WC predicts that In<sub>2</sub>RuLi (Fm-3m, no. 225) (+4.5% biaxial strain in the (110) plane, other dimensions held) has a density of states within about 0.2 eV of the Fermi level of 0.541 states/eV per atom and a mean Fermi velocity of 5.979 10⁵ m/s.
DFT-r2SCAN predicts that NbZr<sub>2</sub>HfN<sub>4</sub> (R3m, no. 160) has a density of states within about 0.2 eV of the Fermi level of 0.348 states/eV per atom.
DFT-PBE gives LaAu<sub>3</sub> (Fm-3m, no. 225) (on the lattice of Mg3La) (remark: doubtful) a density of states within about 0.2 eV of the Fermi level of 0.320 states/eV per atom.
DFT (LDA) gives AlIn<sub>3</sub>P<sub>3</sub>As (Amm2, no. 38) a density of states within about 0.2 eV of the Fermi level of 0.523 states/eV per atom.
WC predicts that NbTa<sub>3</sub>TiC<sub>5</sub> (Imm2, no. 44) (+1.5% uniaxial strain along [001]) has a density of states within about 0.2 eV of the Fermi level of 0.315 states/eV per atom.
DFT-PBEsol predicts that Sb<sub>2</sub>B<sub>3</sub>N<sub>5</sub> (R3m, no. 160) (+1% uniaxial strain along [0001]) has a density of states within about 0.2 eV of the Fermi level of 0.290 states/eV per atom, an energy relative to the unstrained cell of 0.911 meV/atom and a uniaxial stress, positive in tension of 2.722 GPa.
rev-vdW-DF2 predicts that VMoTe<sub>4</sub> (P-6m2, no. 187) has a density of states within about 0.2 eV of the Fermi level of 0.299 states/eV per atom, a spin polarisation near the Fermi level of -25.24 % and a largest spin moment on one atom of 0.863 μB.
DFT-PBE predicts that Cd<sub>3</sub>Zr (Pm-3m, no. 221) has a density of states within about 0.2 eV of the Fermi level of 0.826 states/eV per atom and a mean Fermi velocity of 3.896 10⁵ m/s.
DFT-PBEsol predicts that cubic VN has a density of states within about 0.2 eV of the Fermi level of 0.845 states/eV per atom.
DFT-PBE predicts that MnPtNi2 (Pmmm) (+1% uniaxial strain along [001], other dimensions held) has a density of states within about 0.2 eV of the Fermi level of 1.202 states/eV per atom, a mean Fermi velocity of 2.313 10⁵ m/s, a spin polarisation near the Fermi level of -20.73 %, a largest spin moment on one atom of 3.533 μB, an energy relative to the unstrained cell of 1.204 meV/atom and a uniaxial stress, positive in tension of 2.992 GPa.
DFT-r2SCAN predicts that GeSiCSn (Cm) has a density of states within about 0.2 eV of the Fermi level of 0.261 states/eV per atom.
DFT-PBE predicts that AlGa<sub>3</sub>N<sub>2</sub>As<sub>2</sub> (Cm, no. 8) has a density of states within about 0.2 eV of the Fermi level of 0.051 states/eV per atom.
rev-vdW-DF2 gives FeNiSeTe (Pmm2, no. 25) a density of states within about 0.2 eV of the Fermi level of 0.803 states/eV per atom, a mean Fermi velocity of 2.594 10⁵ m/s, a spin polarisation near the Fermi level of 38.12 % and a largest spin moment on one atom of 1.475 μB.
rev-vdW-DF2 gives FeNiB2 (Pmn21) (remark: doubtful) a density of states within about 0.2 eV of the Fermi level of 0.252 states/eV per atom.
revPBE predicts that Cd2TeSe (P4/mmm) has a density of states within about 0.2 eV of the Fermi level of 0.295 states/eV per atom and a mean Fermi velocity of 4.534 10⁵ m/s.
DFT-PBEsol gives Ni<sub>3</sub>Pd<sub>3</sub>FeMn (P4mm, no. 99) (-1.5% biaxial strain in the (001) plane, other dimensions held) a density of states within about 0.2 eV of the Fermi level of 0.676 states/eV per atom, a spin polarisation near the Fermi level of -35.53 %, a largest spin moment on one atom of 3.563 μB, an energy relative to the unstrained cell of 8.946 meV/atom and a mean in-plane stress, positive in tension of -7.007 GPa.